Calculated properties

r2SCAN predicts that a Ba-on-K substitution (Ba_K) (site 1 of 2) in orthorhombic Cu₂K₄PSb (Amm2, no. 38) (1 in 16) has a lattice constant a of 6.074 Å, a lattice constant b of 10.22 Å, a lattice constant c of 7.573 Å, a mean distance from the doped site to its 15 nearest neighbours of 3.743 Å and a change in volume per atom of -0.439 %. r2SCAN gives an As-on-Si substitution (As_Si) (9-fold site) in orthorhombic Nb₅Si₃ (Fmmm, no. 69) (1 in 12) a lattice constant a of 9.338 Å, a lattice constant b of 9.322 Å, a lattice constant c of 11.88 Å, a mean distance from the doped site to its 9 nearest neighbours of 2.621 Å and a change in volume per atom of 0.298 %. r2SCAN+rVV10 gives nevskite (BiSe) (P3̄m1, no. 164) a lattice constant a of 4.220 Å and a lattice constant c of 23.39 Å. Experimentally, it has a = 5.99 Å (298 K). PBEsol gives an In-on-Al substitution (In_Al) in tetragonal AlPt₃ (P4/mbm, no. 127) (1 in 8) a lattice constant a of 5.491 Å, a lattice constant c of 7.813 Å and a change in volume per atom of 1.115 %.